Computed values

With r2SCAN, we obtain for As5 Cu4 Sc2 (space group I4/mmm) a mean Bader basin volume (Sc) of 11.1 Å³, a mean Bader basin volume (Cu) of 12.8 Å³ and a mean Bader basin volume (As) of 21.5 Å³.

With r2SCAN, we obtain for cubic perovskite cesium cadmium fluoride a shear modulus of 28.5 GPa, a Young's modulus of 74.6 GPa, a Poisson ratio of 0.31, a density of 5.60 g/cm³, a hydrostatic bulk modulus of 65.3 GPa and a universal anisotropy index of 0.28. When CsCdF3 (Pm-3m) is measured, the shear modulus is 28.04 GPa (cubic perovskite, 298 K, Hill average of single-crystal elastic constants, ultrasonic pulse), the Poisson's ratio is 0.307 (perovskite (cubic), 298 K, Hill average from single-crystal constants, ultrasonic pulse), the density is 5.639 g/cm³ (perovskite (cubic), 298 K, X-ray) and the bulk modulus is 63.31 GPa (perovskite (cubic), 298 K, adiabatic, ultrasonic pulse).

With r2SCAN+U shifted to the HSE06 gap, we obtain for ZrVO4 (space group P21/c) a computed onset above band gap of 0.17 eV, an onset of direct absorption at 10 per μm of 3.77 eV, a direct absorption at 589 nm of 0.00 per μm and an efficiency of an ideal solar cell 0.5 μm thick by direct absorption of 10.7 %.

Calculations on NaGaGeTe3 (space group Cmcm) with r2SCAN+rVV10 yield a states at the Fermi level per eV per atom of its element (Ga 4s) of 0.022, a states at the Fermi level per eV per atom of its element (Ga 4p) of 0.009, a states at the Fermi level per eV per atom of its element (Ge 4s) of 0.024, a states at the Fermi level per eV per atom of its element (Ge 4p) of 0.033, a states at the Fermi level per eV per atom of its element (Te 5s) of 0.00 and a states at the Fermi level per eV per atom of its element (Te 5p) of 0.032.